DFT results

| formula | space group | system | theory | remark | result |
|---|---|---|---|---|---|
| Mg1 Sn3 Sr1 | I-4m2 | - | r²SCAN | - | mean density of states in a window of roughly ±0.2 eV centred on E_F 0.418 states/eV per atom |
| zinc blende HgS | - | +2% biaxial strain in the (001) plane | PBEsol | - | min. optical phonon freq. at Γ (imag. as negative) 156.2 cm^-1 |
| Fe2 Pd1 Pt1 | P4/mmm | +0.8% biaxial strain in the (001) plane | LDA | - | mean density of states in a window of roughly ±0.2 eV centred on E_F 0.726 states/eV per atom; average band velocity magnitude at E_F 4.105 10⁵ m/s; spin polarization around the Fermi energy -29.84 %; largest local magnetic moment (spin contribution) 2.721 Bohr magnetons; strain-induced change in total energy 1.474 meV per atom; mean in-plane normal stress in the tension-positive convention 2.323 GPa |
| Ni1 Pt1 Zr4 | P4/mmm | - | r²SCAN | - | volume per atom 19.3 Å3/atom |
| Cu1 Ta1 Zn2 | P4mm | - | HSE06 | - | formation enthalpy -0.02 eV/atom |
| LaYO3 | P3m1 | -2.25% biaxial strain in the (0001) plane, other dimensions held | SCAN | - | calculated minimum direct band gap 4.937 eV |
| ordered W0.5Mo0.5Pt | P4/mmm | - | HSE06 | - | θ_D from the mean sound velocity 401.7 K |
| ordered Sc0.5In0.5N | Pmmn | -1% uniaxial strain along [001] | PET-OMAD-S (machine-learned potential) | - | strain-induced change in total energy 1.093 meV per atom; σ_uniaxial (tensile > 0) -2.933 GPa |
| Ag1 In1 O8 S2 | C2/m | - | mBEEF | - | volume per atom 14.5 Å3/atom |
| Te4 W3 | P6_3/m | +3% uniaxial strain along [1-100] | LDA | - | volume per atom 23.2 Å3/atom |
| Nb2 Ta3 Zn1 | P4/mmm | - | SevenNet-l3i5 (machine-learned potential) | - | formation enthalpy 0.04 eV/atom |
| Ag2 Pb1 S4 Sr1 | I-42m | +1.5% uniaxial strain along [100] | HSE06 | - | mean density of states in a window of roughly ±0.2 eV centred on E_F 0.510 states/eV per atom; strain-induced change in total energy 1.421 meV per atom; σ_uniaxial (tensile > 0) 1.184 GPa |
| Bi3SbSe2Te4 | R3m | - | evGW0@r²SCAN | - | calculated minimum direct band gap 0.802 eV |
| Pb3 Se1 Sn2 Te4 | I4mm | - | PBEsol | without LO-TO splitting | highest Γ-point phonon frequency 121 cm^-1 |
| Mo1 S1 Te1 | Cm | -1.5% uniaxial strain along [010] | HSE06+D3(BJ) | - | calculated E_gap 1.08 eV |
| Mn2AlB2 MAB phase | - | +3% biaxial strain in the (001) plane | PBEsol | - | magnetic moment 0.20 μB/atom |
| Ba1 Bi1 Na1 | P4/nmm | - | PBEsol | - | calculated minimum direct band gap 0.424 eV |
| Ga1 Ni1 Ti2 | P4/mmm | on the lattice of Sc2NiGa | HSE06 | - | calculated E_gap 0.00 eV |
| ordered RbKSe0.5S0.5 | Pmn2_1 | +1% biaxial strain in the (010) plane | r²SCAN | - | unit-cell edge length a 5.141 Å; lattice parameter b 8.320 Å; cell length c 9.730 Å; volumetric mass density 2.874 g/cm3; nearest-neighbor distance averaged over all atoms 3.276 Å; shortest center-to-vertex distance in the K coordination polyhedron 3.165 Å |
| Ba1 Mg4 Si1 Sn2 | P4/mmm | - | r²SCAN+SOC | - | volume per atom 26.3 Å3/atom |
| Hf1 N3 Nb1 Zr1 | P3m1 | -1.5% biaxial strain in the (0001) plane | optPBE-vdW | - | volume per atom 11.4 Å3/atom |
| delafossite PdCoO2 | R-3m | +1.2% shear strain between [11-20] and [0001] | r²SCAN | - | electron-phonon coupling constant λ 0.061; mean free path of electrons at 300 K 49.26 nm |
| Cu8 Ni1 Ru3 | P-3m1 | - | BEEF-vdW | - | mean density of states in a window of roughly ±0.4 eV centred on E_F 0.798 states/eV per atom |
| Cd2 Ge1 Te4 | I-4 | - | LDA | - | volume per atom 31.0 Å3/atom |
| HgGa4P4S | R3m | - | PBEsol | - | formation enthalpy -0.37 eV/atom |
| Al1 P3 Si1 Sr1 | P2_1 | - | vdW-DF2 | - | volume per atom 25.2 Å3/atom |
| SrMgCu2Zn2 | P-3m1 | - | HISS | - | min. optical phonon freq. at Γ (imag. as negative) 82.06 cm^-1 |
| Fe2 Ga1 Mn1 | Fm-3m | on the lattice of MnFe2Si | vdW-DF-cx | - | magnetic moment 0.51 μB/atom |
| AuPt2Zn | I-4m2 | -1% biaxial strain in the (001) plane | r²SCAN | - | unit-cell edge length a 3.977 Å; cell length c 7.775 Å; volumetric mass density 17.63 g/cm3; nearest-neighbor distance averaged over all atoms 2.781 Å; shortest center-to-vertex distance in the Zn coordination polyhedron 2.781 Å; first-shell Zn bond distance (max.) 2.812 Å |
| Co3 Fe1 N2 Ni2 Zn2 | Fmmm | - | PBEsol | - | bulk modulus 198 GPa |
| B2 Re1 Ti2 | P4/mbm | - | BEEF-vdW | - | mean density of states in a window of roughly ±0.2 eV centred on E_F 0.261 states/eV per atom |
| Cd2 Y1 | P6/mmm | - | r²SCAN-L | - | mean density of states in a window of roughly ±0.2 eV centred on E_F 0.708 states/eV per atom; average band velocity magnitude at E_F 5.320 10⁵ m/s |